First-principles data

Within r2SCAN molecular dynamics, one impact of a neutral 25 eV Ar atom on Si(111):H (one H per top Si atom) after exchange of 5.2 H per nm² for Br (θ = 0°, impact point 0.1 Å from the uppermost Si atom, impact parameter 0.11 Å to an H at +1.5 Å and 0.10 Å to an Si at 0 Å relative to the top, Ts = 0 K, depth positive below the highest host atom, negative above) (remark: one trajectory, not a mean) is found to have a projectile depth d(t = 1.2 fs) of -4.43 Å, a projectile depth d(t = 7.1 fs) of -3.78 Å, a projectile depth d(t = 13 fs) of -3.14 Å, a projectile depth d(t = 19 fs) of -2.52 Å, a projectile depth d(t = 22.1 fs) of -2.23 Å and a projectile depth d(t = 26.5 fs) of -1.89 Å.